{"formula": "β-Si3N4(0001) with NH2 and NH coverages of 6.0 and 6.0 nm⁻²", "case": "band of the C-H stretch of CH3 bonded to N (the highest in wavenumber of 3 such; one mode per cell) at the reacting site after the step N-H* + SiMe2(NMe2)2 → N-SiMe(NMe2)2* + CH4, 1.5 nm² cell", "xc": "GGA-PBEsol", "remark": "such values missed their lab check in r2SCAN+rVV10; the product may have lower forms", "wave number (harmonic) [1/cm]": 3036}
{"formula": "reaction Mg(OH)(g) + e⁻ → Mg⁺(g) + OH⁻(g) + e⁻", "xc": "B2GP-PLYP-D3(BJ)//ωB97X-D3(BJ)", "remark": "not checked against measurements", "thermochemical onset at 0 K [eV]": 8.91}
{"formula": "OH-terminated amorphous InGaZnO4 (6.9 OH nm⁻²)", "case": "C atom (in C2H6Al; bonded to 3 H and Al; one of 2 alike) of the adsorbed product of the step O-H* + AlMe3 → O-AlMe2* + CH4, coverage 0.86 per nm²", "xc": "r2SCAN ΔSCF on r2SCAN+rVV10 geometries", "remark": "its lab check passed, but had no case like this; one small patch, and a learned potential made the glass; the surface is metastable, as it has a lower form; the product may have lower forms", "C 1s core-level binding energy (CLBE, from the surface's pre-adsorption vacuum level, aligned to one measured peak) [eV]": 287.80}
{"formula": "(NH2 + H)/Si(100)-(2×1) with one pair on every dimer and all pairs oriented alike along the row", "case": "loss peak (mostly the antisymmetric N-H stretch of NH2 bonded to Si) in the infrared difference spectrum (after less before, reacting groups only, field normal to the surface, 20 cm-1 line width) of the step N-H* + HfCl4 → N-HfCl3* + HCl, 1.2 nm² cell", "xc": "r2SCAN+rVV10", "remark": "the product may have lower forms", "wave number (harmonic) [1/cm]": 3565}
{"formula": "a free-standing (001) film of 6 cation layers cut from θ (C2/m) Al2O3", "case": "indexed on a 11.8 × 2.9 × 5.6 Å cell, bare", "xc": "r2SCAN+rVV10", "remark": "the same calculation in HSE06 missed its lab check; it may have no barrier to the lower form; only metastable; the k-mesh can miss a band edge", "ionisation potential from the bulk valence band maximum averaged over the two faces [eV]": 8.16}
{"formula": "near-interface O vacancy in Al2O3/Si(001)", "case": "6.7 Å into the amorphous Al2O3 from interface 1, the upper (001) face of Si against Al2O3, at a site bonded to 3 Al, Fermi level at the VBM of Si, against O2 molecules", "xc": "r2SCAN meta-GGA", "remark": "one site in one model; includes a wider rearrangement of the stack; not converged with the cell's size; not checked against measurements", "formation energy, charge state +1 [eV]": 5.55}
{"formula": "Lu/Nb co-doped tetragonal ZrO2 (P42/nmc) with 6.25% Lu and 6.25% Nb on the cation sites", "case": "stress-free, one quasi-random Zr28Lu2Nb2O64 cell", "xc": "DFT-LDA", "remark": "not checked against measurements", "calculated electronic band gap (counting any defect levels) [eV]": 3.04}
{"formula": "LiIr", "sg": "P-6m2", "xc": "r2SCAN + spin-orbit coupling", "remark": "not checked against measurements", "G/A (ballistic) across (0001) [×10¹⁵ S/m²]": 0.0984, "G/A (ballistic) across (10-10) [×10¹⁵ S/m²]": 0.935, "G/A (ballistic) across (11-20) [×10¹⁵ S/m²]": 0.953, "G/A (ballistic) across (10-11) [×10¹⁵ S/m²]": 0.829, "average Sharvin conductance per unit area over all plane orientations [×10¹⁵ S/m²]": 0.746}
{"formula": "In-Ga-Zn oxide (amorphous, 2:2:1 metal atomic ratio)", "case": "In atom (bonded to 6 O at 2.05 to 2.60 Å), defect-free, quenched sample 3", "xc": "HSE06 on r2SCAN geometries", "remark": "such values missed their lab check, which had only other elements; a learned potential made the glass", "C_Q (e²qQ/h) of ¹¹⁵In [MHz]": -279}
{"formula": "4H-polytype SiC(0001) otherwise covered by H", "case": "reaction SiH2Cl2(g) → SiH2Cl* + Cl* (dissociative adsorption) at two neighbouring top atoms (bare Si and bare Si), 0.98 nm² cell", "xc": "HSE06-D3(BJ)//r2SCAN+rVV10", "remark": "not checked against measurements; its electronic state is in doubt", "adsorption energy before reaction (negative if bound) [eV]": -0.45, "reaction energy with the separated reactants as the zero of energy, to the product [eV]": -3.48}
{"formula": "monoclinic hafnium oxide", "sg": "P21/c", "case": "O-Zr pair (O_i–Zr_Hf), charge 0, on the O site with 3 Hf at 2.04 to 2.14 Å", "xc": "r2SCAN meta-GGA", "remark": "such values missed their lab check", "initial-state ΔBE(O 1s) vs. defect-free crystal (single atom at r = 3.0 Å from defect center) [eV]": 0.08, "initial-state O 1s ΔBE referenced to the defect-free host (1 atom, distance to defect center 3.1 Å, algebraic minimum over 2 nonequivalent sites at that distance) [eV]": -0.08, "initial-state O 1s core-level shift (CLS, binding-energy scale) from pristine bulk for one atom in the shell 3.1 Å from the defect center, higher in value of the shell's 2 site classes [eV]": -0.02, "initial-state ΔBE(O 1s) vs. defect-free crystal (single atom at r = 3.2 Å from defect center) [eV]": 0.07, "initial-state O 1s core-level shift (CLS, binding-energy scale) from the perfect lattice for one atom in the shell 3.5 Å from the defect center, ranked 3rd of the shell's 3 site classes by decreasing value [eV]": -0.10, "O 1s BE(defective) − BE(pristine), initial state only, single atom, 2nd highest value of 3 kinds of site at 3.5 Å from the defect centre [eV]": 0.02}
{"formula": "tetragonal P42/nmc ZrO2 with Ce substituting 6.25% of the cations", "case": "clamped to the polar phase's (111) plane at +1% biaxial strain, in its own lowest orientation, one quasi-random Zr30Ce2O64 cell", "xc": "HSE06 on r2SCAN+rVV10 geometries", "remark": "not checked against measurements", "calculated electronic band gap (counting any defect levels) [eV]": 4.23}
{"formula": "Si₂Ge≡Si• defect at the SiO2/Si0.75Ge0.25(110) interface, Si0.75Ge0.25 pseudomorphic to Si", "case": "0.8 Å into the Si0.75Ge0.25 from interface 2, total charge 0, reaction: Si• + H2 → Si-H + H", "xc": "RPBE", "remark": "one path at one site in one model; the released atom ends up bonded, not free; the same calculation in HSE06 missed its lab check", "relative energy of the initial state (zero: separated neutral dangling bond and H2 gas molecule) [eV]": 0.47, "ΔETS vs. DB⁰ + H2(g) [eV]": 1.34, "EFS − E(DB⁰) − E(H2, gas) [eV]": 1.08, "reaction energy for infinitely separated reactants and products [eV]": 1.47}
{"formula": "perovskite SrTiO3 with 1 Ga for Ti and 1 interstitial H in 4 formula units", "case": "lowest arrangement found, stress-free, space group Pm, pseudocubic axes a ≤ b ≤ c", "xc": "GGA-PBEsol", "remark": "not checked against measurements; omits the quantum motion that keeps real SrTiO3 non-polar; includes local shifts around the defects", "mean Ti polar displacement along the a axis [angstrom]": 0.004, "b component of the average Ti polar displacement [angstrom]": 0.000, "average Ti polar off-centering along c [angstrom]": 0.130}
{"formula": "Zr2Ni3Si4", "sg": "Cmce", "case": "r2SCAN structure, axes a < c < b", "xc": "PBEsol + Boltzmann transport with a constant relaxation time", "remark": "the same calculation in r2SCAN missed its lab check on Hall coefficients for a constant mean free path; a component's sign depends on the scattering that is assumed; so anisotropic that a polycrystal's value can lie far from the mean", "weak-field ordinary Hall coefficient at 295 K with the magnetic field along the a axis [×10⁻¹⁰ m³/C]": 14.6, "295 K ordinary Hall coeff. (low field, B along b, − for electrons, + for holes) [×10⁻¹⁰ m³/C]": 3.07, "295 K low-field ordinary Hall coefficient (B along c, electrons negative, holes positive) [×10⁻¹⁰ m³/C]": 0.941, "directional mean of the ordinary Hall coefficient for ωcτ ≪ 1 at 295 K (RH < 0 for electrons) [×10⁻¹⁰ m³/C]": 6.21}
{"formula": "cleavage of the HfClBr2–Cl bond in gas-phase HfCl2Br2", "xc": "ωB97M-V//ωB97X-D3(BJ)", "remark": "not checked against measurements", "dissociation energy at 0 K [eV]": 5.21}
{"formula": "amorphous Ga2O3", "case": "Ga atom (bonded to 5 O; 3.20 Å from the defect) at an O vacancy holding two H (charge 0; as two H on metals; the missing O was bonded to 3 Ga; nearest metals Ga at 1.7 Å, Ga at 1.9 Å, Ga at 2.1 Å, Ga at 2.9 Å and Ga at 3.2 Å)", "xc": "LAK on r2SCAN geometries", "remark": "such values missed their lab check; a learned potential made the glass; the sign means little, as η is near 1", "⁷¹Ga C_Q [MHz]": -8.5}
{"formula": "alpha-quartz silica", "sg": "P3221", "case": "Cu-C pair (Cu_i–C_O), charge 0, C1 symmetry, atom: the defect's C, with 2 Si and 1 Cu as neighbours", "xc": "r2SCAN meta-GGA", "Einstein frequency along the stiffest axis (all other atoms fixed) [1/cm]": 1066, "Einstein-oscillator wavenumber ν̃_E for one atom vibrating along its second-stiffest axis in an otherwise rigid lattice [1/cm]": 725, "ν̃_E (softest axis, all other atoms fixed) [1/cm]": 416}
{"formula": "Ni(CH2CHCH2)Cp adsorbed on Ni/Si-terminated NiSi(111) precovered with 13.0 Si per nm²", "case": "1.16 nm² cell", "xc": "rev-vdW-DF2", "d(C_ads–Si_surf), shortest [angstrom]": 1.96, "maximum Ni–C bond distance in the adsorbate [angstrom]": 2.03, "maximum C-C bond length within the adsorbate [angstrom]": 1.59}
{"formula": "bare copper(111)", "case": "bis(diethylamino)silane adsorbed, 1.48 nm² cell", "xc": "r2SCAN+rVV10", "minimum Si(molecule)–Cu(surface) distance [angstrom]": 2.33, "minimum H(molecule)–Cu(surface) distance [angstrom]": 1.62, "minimum N(molecule)–Cu(surface) distance [angstrom]": 2.26, "maximum Si-H bond elongation upon adsorption [%]": 11, "Bader charge of the adsorbate [e]": -0.02}
{"formula": "gaseous Al(iPr-guan)2(NMe2)", "case": "from the crystal with space group C2/c, 2 formula units per primitive cell", "xc": "rev-vdW-DF2", "total dipole moment [D]": 4.12, "average aluminum–nitrogen bond length [angstrom]": 1.971}
{"formula": "bare MgO(100)", "case": "reacted SiMe3Cl (split into C3H9Si (on O) and Cl (on Mg)), coverage 0.71 per nm²", "xc": "r2SCAN on r2SCAN+rVV10 geometries", "remark": "other products may be lower", "ΔE_vac (adsorbate-covered minus adsorbate-free surface) [eV]": 0.74}
{"formula": "breakup of surface-bound SiF3I into surface-bound SiF3 and I fragments on (021)-oriented, Si-terminated C49 TiSi2 (crystal axes chosen so that a < c < b)", "xc": "harmonic transition-state theory on optB88-vdW//rev-vdW-DF2", "remark": "the same calculation in rev-vdW-DF2 missed its lab check on barriers", "log10(k1/s⁻¹), forward step, T = 200 °C": 9.2, "log10(k1/s⁻¹), forward step, T = 300 °C": 9.7, "log10(k1/s⁻¹), forward step, T = 400 °C": 10.1, "log10 of the reverse rate constant in s⁻¹ at 300 °C, per site at unit coverages": -2.0, "log10 of the fraction of gas-phase collisions with the surface that lead to reaction at 300 °C": -3.3}
{"formula": "HCl adsorbed at 0.6 nm⁻² on hydroxylated bixbyite In2O3(111) bearing 3.4 bridge-bonded OH per nm²", "case": "reaction HCl(g) → HCl(surface, split or whole), 1.78 nm² cell", "xc": "HSE06//r2SCAN+rVV10", "remark": "not checked against measurements; a rebuilt layer, which a real surface needn't reach", "integral reaction energy at this coverage, averaged from zero coverage [eV]": -1.89}